Computed values

According to DFT (r2SCAN), Ac2Se3 (Pnma) has a density of 7.33 g cm⁻³, an energy above the lowest-energy combination of other phases of -107 meV atom⁻¹ and an E_coh of 5.31 eV atom⁻¹.
According to DFT (r2SCAN), PdHf8As4Te8 (R-3m) has a modulus of rigidity (G) of 31 GPa and a Young's modulus E of 79 GPa.
According to r2SCAN+rVV10, Cs2AgAlF6 (Fm-3m) has a magnetization M of 0.00 μB/atom.
According to hybrid DFT (HSE06), Ti8Sn15MoO48 (Cmm2) (remark: the magnetic order is undecided) has a magnetization M of 0.03 μB/atom.
According to r2SCAN+U, FeAl(AsO4)2 (C2) has a density of 3.20 g cm⁻³ and an energy above the lowest-energy combination of other phases of 29 meV atom⁻¹.
At the DFT (r2SCAN) level, the (110) surface of LiTlSe2 (I-42d) shows a surface energy σ of 0.36 J/m2.
According to DFT (r2SCAN), the (100) surface of RhIrP (P4/nmm) has an electron work function of 4.94 eV.
At the r2SCAN+rVV10 level, ScSiTe3 (R-3) shows a computed smallest valence-to-conduction band separation at the same k-point of 1.29 eV.
According to DFT (r2SCAN), Ti2PSe2 (P63mc) has a density of 4.75 g cm⁻³, an energy above the lowest-energy combination of other phases of 21 meV atom⁻¹, an E_coh of 4.85 eV atom⁻¹ and a density of states at the Fermi energy of 0.52 per eV per atom.
According to DFT (r2SCAN), YSc4N5 (10-17) (R-3m) has a surface energy σ of 1.51 J/m2.
According to r2SCAN+rVV10, PdTe3 (P63mc) has a density of 7.51 g cm⁻³, an energy above the lowest-energy combination of other phases of 75 meV atom⁻¹, an E_coh of 3.18 eV atom⁻¹ and a density of states at the Fermi energy of 0.50 per eV per atom.
At the DFT (r2SCAN) level, Hf3N4 (001) (C2/m) shows a surface energy σ of 1.47 J/m2.